BEEF-vdW run on KZnP [P-6m2, no. 187] finished: isotropic shear modulus μ (Hill approximation) = 25.11 GPa, Young's modulus (Voigt–Reuss–Hill average) = 61.19 GPa, elastic constant C11 = 106.8 GPa, elastic constant C12 = 28.83 GPa, elastic constant C13 = 7.43 GPa
DFT-HSE06 run on Ni3Si [Pm-3m], +1% biaxial strain in the (110) plane finished: calculated band gap = 0.00 eV [measured: unstrained Ni3Si (Pm-3m): band gap = 0 eV (metallic, no gap)]
DFT-PBEsol run on Ni7GaAs2 [I4/mmm, no. 139], +2% biaxial strain in the (001) plane finished: density of states within about 0.2 eV of the Fermi energy = 0.559 states/eV per atom, strain energy per atom = 4.198 meV atom⁻¹, average in-plane stress (tensile positive) = 2.188 GPa
PBEsol+SOC run on FeIrAs [P-62m, no. 189], on the lattice of FeCoAs finished: net magnetic moment μ = 0.68 μ_B/atom